- Co3AgCu2 in Pm: HSE06 calculated band gap 0.0 eV
- rhombohedral Ag2Cu2In (10-11) surface in R-3m, 7.5 Å thick: HSE06 calculated band gap 0.0 eV
- Ti2Al, (010)-oriented film, ≈9 Å thick, Al → Ga substitution at the outermost Al sites: PBEsol calculated band gap 0.0 eV
- CrPdAu2 in P4/mmm: HSE06 calculated band gap 0.0 eV